Calculations on a neutral H interstitial in CuGa4AlO8 [F-43m] (28-atom cell) with r2SCAN+rVV10 (remark: doubtful: a missing or small moment may come from starting with too little spin, or none) yield a density of electronic states g(E) within roughly 0.4 eV on either side of the Fermi level of 0.241 states/eV per atom.